{"compound": "interface between HfSi2 and GaP (100)", "method": "r²SCAN with HSE06 band edges", "remark": "this method failed a lab check: a barrier's change between two contacts on one III–V crystal; this method failed a lab check: a barrier's change between two nitrides or other such compounds on Si or Ge", "φBn [eV]": 1.20, "φBp [eV]": 1.04}